Calculated properties

Compound	System	Theory	Remark	Ga 1s binding energy shift in the initial-state approximation, relative to the Ga mean in the pristine film [eV]	Initial-state chemical shift of the Ga 1s XPS binding energy from the same atom's defect-free value [eV]
Ga$_{2}$O$_{3}$ (amorphous)	Ga atom (bonded to 4 O; to 5 O without the defect; 2.05 Å from the defect) at an O vacancy (charge +2; the missing O was bonded to 3 Ga; nearest metals Ga at 1.6 Å, Ga at 2.1 Å, Ga at 2.2 Å, Ga at 3.1 Å and Ga at 3.3 Å)	DFT-r2SCAN	not checked against measurements; a learned potential made the glass; includes a lasting rearrangement of the glass; without the cell's charged background, about 0.2 eV higher per unit of positive charge; with the core hole its sign may differ	0.05	0.21
amorphous In-Ga oxide (In:Ga = 1:5)	Ga atom (bonded to 4 O; 3.05 Å from the defect) at interstitial H (charge -1; as H on metal; nearest metals Ga at 1.6 Å, Ga at 1.9 Å, Ga at 2.6 Å, Ga at 2.9 Å and Ga at 3.0 Å)	DFT-r2SCAN	not checked against measurements; a learned potential made the glass; usually not the lowest form at this charge; without the cell's charged background, about 0.2 eV higher per unit of positive charge; with the core hole its sign may differ	0.30	-0.03
amorphous InGaZnO_x (In/Ga/Zn molar ratio 2/1/2)	Ga atom (bonded to 4 O; 3.81 Å from the defect) at an O vacancy with one H 2.1 Å away (charge -1; as H on metal; the missing O was bonded to 3 In and 1 Zn; the metals nearest to the vacant site are Zn at 1.7 Å, In at 1.7 Å, In at 2.1 Å, In at 2.6 Å and Zn at 3.6 Å)	DFT-r2SCAN	not checked against measurements; a learned potential made the glass; it may ionize in a larger cell; metals trap two of the electrons, and in HSE06 such forms are almost never as stable as charge +1; without the cell's charged background, about 0.2 eV higher per unit of positive charge; with the core hole its sign may differ	0.25	0.17
amorphous InGaZnO_x (In/Ga/Zn molar ratio 1/3/2)	Ga atom (bonded to 4 O; 3.42 Å from the defect) at interstitial H (charge -1; as a hydroxyl; nearest metals Ga at 2.4 Å, Ga at 2.7 Å, Ga at 2.7 Å, Zn at 2.7 Å and Zn at 2.7 Å)	DFT-r2SCAN	not checked against measurements; a learned potential made the glass; metals trap two of the electrons, and in HSE06 such forms are almost never as stable as charge +1; includes a lasting rearrangement of the glass; without the cell's charged background, about 0.2 eV higher per unit of positive charge; with the core hole its sign may differ	0.25	-0.30
amorphous Ga-Zn oxide (Ga:Zn = 5:1)	Ga atom (bonded to 4 O; 1.74 Å from the defect) at an O vacancy holding two H (charge 0; as two H on metals; the missing O was bonded to 3 Ga; nearest metals Ga at 1.7 Å, Ga at 1.9 Å, Ga at 2.0 Å, Ga at 3.2 Å and Zn at 3.2 Å)	DFT-r2SCAN	not checked against measurements; a learned potential made the glass; includes a lasting rearrangement of the glass; with the core hole its sign may differ	0.50	0.68
amorphous In-Ga-Zn oxide (In:Ga:Zn = 1:3:6)	Ga atom (bonded to 4 O and 1 H; to 4 O without the defect; 1.89 Å from the defect) at interstitial H (charge -1; as H on metal; nearest metals Zn at 1.7 Å, Ga at 1.9 Å, Ga at 2.8 Å, In at 2.8 Å and Zn at 2.9 Å)	DFT-r2SCAN	not checked against measurements; a learned potential made the glass; usually not the lowest form at this charge; without the cell's charged background, about 0.2 eV higher per unit of positive charge; with the core hole its sign may differ	0.19	0.11
a-GaZnO (Ga:Zn = 2:1)	Ga atom (bonded to 4 O; 2.50 Å from the defect) at an O vacancy (charge +2; the missing O was bonded to 3 Ga; nearest metals Ga at 2.0 Å, Ga at 2.5 Å, Ga at 3.1 Å, Ga at 3.5 Å and Ga at 3.5 Å)	DFT-r2SCAN	not checked against measurements; a learned potential made the glass; without the cell's charged background, about 0.2 eV higher per unit of positive charge; with the core hole its sign may differ	-0.05	-0.12
amorphous In-Ga-Zn oxide (In:Ga:Zn = 1:4:1)	Ga atom (bonded to 4 O and 1 H; to 5 O without the defect; 1.78 Å from the defect) at an O vacancy holding two H (charge +2; as one H on metal and a hydroxyl; the missing O was bonded to 1 In, 1 Ga and 1 Zn; nearest metals Ga at 2.1 Å, Zn at 2.2 Å, In at 2.7 Å, Ga at 2.8 Å and Zn at 3.1 Å)	DFT-r2SCAN	not checked against measurements; a learned potential made the glass; without the cell's charged background, about 0.2 eV higher per unit of positive charge; with the core hole its sign may differ	0.38	0.44
a-InGaO (In:Ga = 1:1)	Ga atom (with a share of the trapped electrons; neighbours O at 1.84, 1.94 and 2.02 Å; nearest metal In at 2.79 Å; 4.09 Å from the defect) at an O vacancy holding one H (charge -1; as H on metal; the missing O was bonded to 1 In and 2 Ga; nearest metals Ga at 1.7 Å, In at 2.0 Å, Ga at 3.0 Å, Ga at 3.5 Å and Ga at 3.5 Å)	DFT-r2SCAN	not checked against measurements; a learned potential made the glass; it may ionize in a larger cell; metals trap two of the electrons, and in HSE06 such forms are almost never as stable as charge +1; includes a lasting rearrangement of the glass; without the cell's charged background, about 0.2 eV higher per unit of positive charge; with the core hole its sign may differ	-0.12	-0.31
amorphous In-Ga oxide (In:Ga = 2:1)	Ga atom (bonded to 4 O; 2.65 Å from the defect) at interstitial H (charge -1; as H on metal; nearest metals In at 1.7 Å, Ga at 2.6 Å, In at 2.8 Å, In at 3.0 Å and In at 3.4 Å)	DFT-r2SCAN	not checked against measurements; a learned potential made the glass; usually not the lowest form at this charge; includes a lasting rearrangement of the glass; without the cell's charged background, about 0.2 eV higher per unit of positive charge; with the core hole its sign may differ	0.00	-0.06
amorphous In-Ga oxide (In:Ga = 1:2)	Ga atom (bonded to 4 O; to 5 O without the defect; 3.98 Å from the defect) at an O vacancy (charge 0; the missing O was bonded to 1 In and 2 Ga; nearest metals Ga at 1.7 Å, In at 1.8 Å, Ga at 2.4 Å, Ga at 3.4 Å and Ga at 3.4 Å)	DFT-r2SCAN	not checked against measurements; a learned potential made the glass; it may ionize in a larger cell; with the core hole its sign may differ	0.11	0.16
amorphous InGaZnO_x (In/Ga/Zn molar ratio 2/1/3)	Ga atom (bonded to 4 O; 3.82 Å from the defect) at an O vacancy holding one H (charge +1; as H on metal; the missing O was bonded to 1 In and 2 Zn; nearest metals Zn at 1.8 Å, In at 2.0 Å, Zn at 2.6 Å, Zn at 3.4 Å and Zn at 3.4 Å)	DFT-r2SCAN	not checked against measurements; a learned potential made the glass; without the cell's charged background, about 0.2 eV higher per unit of positive charge; with the core hole its sign may differ	0.07	0.07
amorphous In-Ga oxide (In:Ga = 3:1)	Ga atom (with a share of the trapped electrons; neighbours O at 1.86, 1.91 and 2.00 Å; nearest metal In at 2.85 Å; 3.43 Å from the defect) at an O vacancy holding one H (charge -1; as H on metal; the missing O was bonded to 2 In and 2 Ga; nearest metals Ga at 1.8 Å, In at 2.3 Å, In at 2.6 Å, Ga at 3.4 Å and Ga at 3.5 Å)	DFT-r2SCAN	not checked against measurements; a learned potential made the glass; the structure isn't a minimum in HSE06; it may ionize in a larger cell; metals trap two of the electrons, and in HSE06 such forms are almost never as stable as charge +1; includes a lasting rearrangement of the glass; without the cell's charged background, about 0.2 eV higher per unit of positive charge; with the core hole its sign may differ	0.28	0.02
a-GaZnO (Ga:Zn = 1:5)	Ga atom (bonded to 4 O; 3.85 Å from the defect) at interstitial H (charge -1; as H on metal; nearest metals Zn at 1.6 Å, Ga at 1.7 Å, Ga at 3.1 Å, Zn at 3.2 Å and Zn at 3.4 Å)	DFT-r2SCAN	not checked against measurements; a learned potential made the glass; usually not the lowest form at this charge; without the cell's charged background, about 0.2 eV higher per unit of positive charge; with the core hole its sign may differ	-0.06	-0.06